Calculations on YPt2Cu2 (I4/mmm) with r2SCAN yield an absorption of a small sphere in water (400 to 700 nm) of 15 μm²/μm³ and an absorption of a small sphere in water (700 to 1350 nm) of 5.9 μm²/μm³.

Calculations on YPd12In3 (P4/mmm, tetragonal) with r2SCAN yield an absorption of a small sphere in water (400 to 700 nm) of 16 μm²/μm³ and an absorption of a small sphere in water (700 to 1350 nm) of 5.3 μm²/μm³.